Zr4NbPd3, (110) film, about 7 Å thick, with Pt for the outermost Pd by HISS+SOC => density of states N(E) averaged over approximately E_F ± 0.2 eV 0.914 states/eV per atom
V₄Pt₅Au (space group P4/mmm) by PET-OMAD-S (machine-learned potential) => V/N 14.2 A^3/atom
hexagonal Ni₃N, platinum on the nickel site, 1 in 18 by LDA => density of states N(E) averaged over approximately E_F ± 0.4 eV 0.714 states/eV per atom
Pb₈S₅Se₃ (space group Pm), arsenic on the sulfur site (site 2 of 5), 1 in 10 by HSE06 => calculated widest gap in the density of states around E_F 0.476 eV, calculated occupied-unoccupied gap 0.000 eV
Rb2Mn3Se4 (space group Ibam), neutral Mn vacancy (site 2 of 2), 36-atom cell, from the pure elements by PBEsol (remark: not the ground state) => formation energy E_f 0.16 eV
WSnS₃Se(110) surface (space group Imm2), 15.3 Å film by r²SCAN => average nearest-neighbor distance ⟨d_NN⟩ 2.420 Å, film thickness (nucleus to nucleus) 13.35 Å, minimum atomic pair distance r_min 2.256 Å
Mg₃Cd₃S₂Te₄ (space group P1), chlorine on the sulfur site (next to 2 Cd and 2 Mg), 1 in 6 by rVV10 (remark: doubtful: it includes the strain energy of another functional's geometry) => energy of substitution 0.46 eV
WP2 (space group C2/m), Cl substituting for P (6-fold site), 1 in 24 by r²SCAN => unit-cell parameter a 8.514 Å, cell length b 3.220 Å, unit cell dimension c 7.449 Å, average distance from the dopant site to its 6 nearest neighbors 2.625 Å, change in cell volume per atom 1.128 %